ZrSi2O6 in C222, +2.4% biaxial strain in the (001) plane by SevenNet-0+D3(BJ) (machine-learned potential) → ΔE vs. the undeformed cell 5.741 meV per atom, average of the two in-plane principal stresses (tension taken as positive) 2.261 GPa
Sn3GeO8 in Immm, -1.5% uniaxial strain along [010] by PET-MAD-S 1.6 (machine-learned potential) → ΔE vs. the undeformed cell 2.797 meV per atom, longitudinal stress in uniaxial tension (+) or compression (−) -5.369 GPa
α-Ga4GeO8, (010) in-plane biaxial strain of +1% by MACE-MPA-0 (machine-learned potential) → ΔE vs. the undeformed cell 1.796 meV per atom, average of the two in-plane principal stresses (tension taken as positive) 2.526 GPa
lonsdaleite silicon, (0001) in-plane biaxial strain of +1.2% by GGA-PBEsol → ΔE vs. the undeformed cell 3.894 meV per atom, average of the two in-plane principal stresses (tension taken as positive) 2.606 GPa